Simulation summary

crystal & space group & case & theory & result \\
\hline
tetragonal Ba$_2$CaCu$_2$O$_6$Zn & P4/mmm, #123 & - & HSE12s & density of states within about 0.4 eV of the Fermi level 0.098 states/eV per atom \\
ZrCo5 & F-43m & - & MN15-L & density of states within about 0.4 eV of the Fermi level 1.033 states/eV per atom; spin polarisation near the Fermi level -64.91 %; largest spin moment on one atom 2.103 μB \\
tetragonal Co$_2$CrW & P4/mmm, #123 & - & HSE06 & density of states within about 0.4 eV of the Fermi level 0.429 states/eV per atom \\
rhombohedral Pt$_2$Te$_3$ & R$\bar{3}$c, #167 & Te$_\text{i}$ (q = 0) defect, simulation box of 30 atoms & HSE06 & density of states within about 0.4 eV of the Fermi level 0.434 states/eV per atom \\
Mn2Pd4InSn & R-3m & neutral In vacancy, 32-atom cell & HSE06 & density of states within about 0.4 eV of the Fermi level 0.331 states/eV per atom; spin polarisation near the Fermi level -6.07 %; largest spin moment on one atom 4.493 μB \\
triclinic La$_2$ScTe$_6$Y$_3$ & P$\bar{1}$, #2 & - & r²SCAN+D3(BJ) & density of states within about 0.4 eV of the Fermi level 0.665 states/eV per atom \\
La6AuIn2 & P-62m & - & r²SCAN+SOC & density of states within about 0.4 eV of the Fermi level 1.245 states/eV per atom \\
La5IrGa2 & Pbam & neutral La vacancy (next to 2 Ir), 32-atom cell & r²SCAN+D3(BJ) & density of states within about 0.4 eV of the Fermi level 0.934 states/eV per atom \\
monoclinic Au$_5$Pd$_5$Sc$_2$ & C2/m, #12 & V$_\text{Pd}$ (q = 0) defect (next to 5 Au, 4 Pd and 3 Sc), simulation box of 36 atoms & r2SCAN & density of states within about 0.4 eV of the Fermi level 0.307 states/eV per atom \\
RuIn2 & P4/mmm & - & r²SCAN+SOC & density of states within about 0.4 eV of the Fermi level 0.449 states/eV per atom \\
tetragonal IrO$_4$W & I4$_1$md, #109 & - & PBEsol & density of states within about 0.4 eV of the Fermi level 0.479 states/eV per atom \\
monoclinic AuCuSr$_2$ & P2$_1$/m, #11 & - & HSE06 & density of states within about 0.4 eV of the Fermi level 0.456 states/eV per atom \\
monoclinic AsCuPd$_6$ & C2/m, #12 & - & r2SCAN & density of states within about 0.4 eV of the Fermi level 0.671 states/eV per atom \\
TaAu4 & I4/m & - & BEEF-vdW & density of states within about 0.4 eV of the Fermi level 0.711 states/eV per atom \\
hexagonal MgPtSn & P$\bar{6}$2m, #189 & Ni$_\text{Pt}$ defect (next to 3 Mg and 6 Sn), substitution level 1/9 & HSE06 & density of states within about 0.4 eV of the Fermi level 0.278 states/eV per atom \\
AuSbTe2 & Cmmm & - & AM05 & density of states within about 0.4 eV of the Fermi level 0.484 states/eV per atom \\
Hf2TaS4Se2 & P-3m1 & P substituting for S (site 2 of 2), 1 in 16 & r2SCAN & density of states within about 0.4 eV of the Fermi level 0.253 states/eV per atom \\
trigonal Ag$_3$In$_7$Sn$_2$ & P3m1, #156 & - & LDA & density of states within about 0.4 eV of the Fermi level 0.388 states/eV per atom \\
Sn2Si5C6Ge & Cm & Ga substituting for Si (site 2 of 5), 20% Ga & r²SCAN+rVV10+SOC & density of states within about 0.4 eV of the Fermi level 0.150 states/eV per atom \\
triclinic CrS$_2$Sn & P$\bar{1}$, #2 & N$_\text{S}$ defect, substitution level 1/16 & LDA & density of states within about 0.4 eV of the Fermi level 0.429 states/eV per atom; spin polarisation near the Fermi level 3.17 %; net spin moment of the cell 0.300 μB; largest spin moment on one atom 2.252 μB \\
orthorhombic Mg$_5$SrZn$_2$ & Immm, #71 & Cu$_\text{Mg}$ defect (10-fold site), substitution level 1/15 & PBEsol & density of states within about 0.4 eV of the Fermi level 0.479 states/eV per atom \\
trigonal CuInLu & P31m, #157 & Ca$_\text{Lu}$ defect, substitution level 1/9 & HSE06 & density of states within about 0.4 eV of the Fermi level 0.334 states/eV per atom \\
rhombohedral La$_3$Rh$_8$Sr & R3m, #160 & V$_\text{Rh}$ (q = 0) defect (site 1 of 4), simulation box of 36 atoms & r2SCAN & density of states within about 0.4 eV of the Fermi level 0.694 states/eV per atom \\
monoclinic In$_4$Rh & P2/m, #10 & In$_\text{i}$ (q = 0) defect, simulation box of 30 atoms & r2SCAN & density of states within about 0.4 eV of the Fermi level 0.470 states/eV per atom \\